First-principles data

According to PET-OMAD-S (machine-learned potential), CsCl-type SiRu (Pm-3m) has an incompressibility of 250 GPa.
According to DFT-PBEsol, ordered In0.5Al0.5P (R-3m, #166) (same cell size and shape as InGaP2) has an electron-phonon resistivity at 300 K of 51 uOhm cm.